DFT results

| compound | symmetry | functional | bulk modulus [GPa] |
|---|---|---|---|
| monoclinic Sr2MgBr6 | C2/m | r2SCAN+D3(BJ) | 26 |
| tetragonal Ba7Bi3O2 | I4/mmm | SevenNet-l3i5 (machine-learned potential) | 23 |
| orthorhombic ordered Hg0.75Zn0.25Se0.75Te0.25 | Pmm2 | MACE-MPA-0 (machine-learned potential) | 41 |
| trigonal MgYRh2Si2 | P-3m1 | DFT (PBEsol) | 124 |
| tetragonal SrPbCr2O8 | I-4m2 | r2SCAN meta-GGA | 67 |
| hexagonal SrCd3Ga2 | P6/mmm | DFT (PBEsol) | 50 |
| hexagonal HfFeSb | P6_3mc | SevenNet-0 (machine-learned potential) | 130 |
| Mg2Ga2S2Se3 | P-3m1 | SevenNet-l3i5+D3(BJ) (machine-learned potential) | 42 |